Simulation summary

When Be2GeS4 (I-42m) (temperature: 300, grain: 20) is calculated with Boltzmann equation in PET-MAD, on a structure that the potential relaxed and DFT didn't, the mean lattice thermal conductivity κ$_L$ at 300 K (BTE, machine learning potential) is 26.17 W/mK, the highest principal lattice thermal conductivity at 300 K from the Peierls–Boltzmann equation with a machine-learned force field is 31.08 W/mK, the κ$_L$ along the lowest-κ direction at 300 K (MLIP, BTE) is 23.71 W/mK, the MLIP-based Boltzmann-transport lattice thermal conductivity anisotropy (highest/lowest direction) at 300 K is 1.31, the average isotopically pure lattice thermal conductivity at 300 K (BTE, machine-learning potential) is 28.35 W/mK and the MLIP-predicted mean relative line width of the phonon modes at 300 K from the Peierls-Boltzmann equation is 0.60 %.
When hexagonal YBeAl (No. 187) is calculated with r²SCAN, the V/N is 19.0 Å³ per atom.
When cubic TiFeRhAl (No. 216) is calculated with r²SCAN, the magnetic moment is 0.00 μB/atom.
We ran rev-vdW-DF2 on SrWON2 (P31) and found that its enthalpy of formation is -1.59 eV atom⁻¹.
When cubic LiNi$_2$O$_4$ (No. 227) (double counting: following, bands: r2scan, kelvin: 600, wavelength: 5000) is calculated with r2SCAN+DMFT at 600 K with no U on the anions, paramagnetic, from the conductivity under 0.5 eV, the effective plasma frequency ω$_p$ from the DMFT optical spectral weight below 0.5 eV is 2.70 eV.
When monoclinic Cs$_2$BeGeTe$_4$ (No. 9) is calculated with r2SCAN+rVV10, the κ$_{lat}$ along the a axis at 300 K from the phonon Boltzmann equation in r2SCAN is 0.61 W/mK, the lattice thermal cond. κ$_{latt}$ ∥ b (T = 300 K, r2SCAN, Boltzmann eq.) is 0.63 W/mK, the lattice thermal conductivity along the c axis at 300 K (BTE, r2SCAN) is 0.25 W/mK, the κ-weighted median phonon MFP (r2SCAN, BTE, 300 K) is 19.8 nm, the lattice contribution to the thermal conductivity at 300 K (directional average, single isotope per element, r2SCAN + BTE) is 0.50 W/mK and the τ$_{4ph}$⁻¹/τ$_{tot}$⁻¹ for heat-carrying modes (r2SCAN-BTE, T = 300 K) is 10.2 %.
We ran DD-RSH-CAM with spin-orbit coupling on Pb3Hf2S7 (Cmc21) and found that its theoretical minimum direct energy gap less the fundamental gap with the dielectric-dependent range-separated hybrid DD-RSH-CAM is 0.09 eV.
When cubic La$_6$NiIn$_2$ (No. 225) is calculated with r²SCAN, the ρ$_{calc}$ is 6.46 g cm⁻³, the energy relative to the most stable decomposition products is 63 meV/atom, the cohesive energy E$_c$ is 4.03 eV atom⁻¹ and the DOS at the Fermi level is 1.01 per eV per atom.
We ran r2SCAN+rVV10 on monoclinic AlH$_2$SI$_3$ (No. 4) and found that its enthalpy of formation is -0.53 eV atom⁻¹.
We ran r2SCAN+U on tetragonal CaThV$_2$O$_8$ (No. 82) and found that its modulus of elasticity in shear is 53 GPa and its E is 139 GPa.
When monoclinic Tl$_4$CdZn$_5$Te$_8$ (No. 5) is calculated with r²SCAN, the V/N is 30.1 Å³ per atom.
We ran r²SCAN on trigonal La$_2$AcPo$_3$ (No. 164) and found that its enthalpy of formation is -1.47 eV atom⁻¹.
We ran r2SCAN, on the structure from r2SCANh, of the electrons alone, at long wavelengths on Ge2Si (P43212) and found that its refractive index from the r2SCAN meta-GGA is 4.663 and its Δn (r2SCAN) is 0.402.
When monoclinic InV$_3$O$_9$ (No. 12) is calculated with r2SCAN+rVV10, the orientation-averaged dn/dp is 10.58 10⁻³ per GPa, the largest stress-optical coefficient is 17.97 per TPa, the maximum acousto-optic figure of merit M$_2$ for longitudinal waves is 23.90 10⁻¹⁵ s³/kg and the highest value of the Brillouin figure n⁷p²/(ρv) is 1549 10⁻⁹ m² s/kg.
We ran harmonic phonons (r2SCAN+U, with PBEsol+U's Born charges) on Cs4AgNi2AuO8 (Cm) and found that its lowest optical phonon frequency at Γ from r2SCAN+U (negative if imaginary) is 34 cm⁻¹, its highest Γ-point phonon frequency without LO-TO splitting (r2SCAN+U) is 710 cm⁻¹, its lowest phonon frequency at cell-doubling wave vectors (r2SCAN+U, negative if imaginary) is 16 cm⁻¹, its lowest phonon frequency ω$_{min}$ in r2SCAN+U (negative if imaginary, otherwise set to 0) is 0 cm⁻¹, its maximum phonon frequency ω$_{max}$ calculated with r²SCAN+U is 736 cm⁻¹ and its average phonon frequency (r2SCAN+U) is 279 cm⁻¹.
When monoclinic Hf$_2$GaSb (No. 4) is calculated with r2SCAN+rVV10, the enthalpy of formation is -0.45 eV atom⁻¹.
When tetragonal HgCdSi$_2$As$_4$ (No. 82) is calculated with HSEsol, the magnetic moment is 0.00 μB/atom.
We ran r²SCAN on orthorhombic Pb$_2$BiCu$_3$O$_7$(001) (No. 47) (remark: perhaps lowered by a distortion) and found that its surface energy γ is 0.44 J/m².
When hexagonal RbAg$_2$Au$_3$(11$\bar{2}$1) (No. 191) is calculated with r²SCAN, the surface energy γ is 0.62 J/m².
We ran r2SCAN+U on Ti3V2O9 (C2/c) (remark: without scattering by spins) and found that its lattice thermal conductivity along the a axis at 300 K from the Boltzmann transport equation with r2SCAN+U is 6.60 W/mK, its lattice thermal conductivity along the b axis at 300 K (BTE, r2SCAN+U) is 6.36 W/mK, its c-axis lattice thermal conductivity at 300 K from the Boltzmann transport equation with r2SCAN+U is 6.62 W/mK, its lattice thermal conductivity along the most conductive direction at 300 K (BTE, r2SCAN+U) is 6.91 W/mK and its κ$_l$,avg (300 K, isotopically pure, BTE, r²SCAN+U) is 6.58 W/mK.
We ran r2SCAN+rVV10 on hexagonal PaOs$_3$B (No. 194) and found that its V/N is 14.8 Å³ per atom.
When orthorhombic ordered Mg$_{0.5}$Cd$_{0.5}$As$_2$ (No. 22) is calculated with HSE06, the theoretical bandgap energy is 1.54 eV.
When orthorhombic BaMg$_2$BiSb(101) (No. 62) is calculated with r²SCAN, the surface energy γ is 0.58 J/m².
We ran HSE06 on Cs4PrDy2BiSeS7 (Cm) (remark: 4f levels left out) and found that its theoretical bandgap energy is 2.83 eV.
When hexagonal ordered MgSe$_{0.75}$S$_{0.25}$ (No. 194) is calculated with r2SCAN+rVV10, the ρ$_{calc}$ is 3.24 g cm⁻³, the energy relative to the most stable decomposition products is 68 meV/atom and the cohesive energy E$_c$ is 3.77 eV atom⁻¹.
We ran r2SCAN+U on tetragonal Hg$_2$Ni$_3$SbO$_8$ (No. 96) and found that its ρ$_{calc}$ is 8.07 g cm⁻³ and its energy relative to the most stable decomposition products is 27 meV/atom.
When K3Pb5ThF17 (P1) is calculated with r²SCAN, the modulus of elasticity in shear is 18 GPa and the E is 47 GPa.
When orthorhombic HfTa$_2$C$_3$ (No. 71) is calculated with r²SCAN, the V/N is 11.5 Å³ per atom.
When rock salt MnSe is calculated with r2SCAN+U, Reuss's bound at 300 K, the B$_{Reuss}$ at 300 K at the r2SCAN+U level is 67.1 GPa.
When trigonal Ga$_4$Si$_2$As$_2$TeSe$_3$ (No. 156) is calculated with r²SCAN, the r2SCAN-calculated ε$_{inf}$ is 8.38.
When rhombohedral Ba$_5$Bi$_6$O$_{18}$ (No. 146) is calculated with r²SCAN, the theoretical bandgap energy is 0.00 eV.
When tetragonal Os$_4$AlSi$_3$ (No. 123) is calculated with r²SCAN, the magnetic moment is 0.00 μB/atom.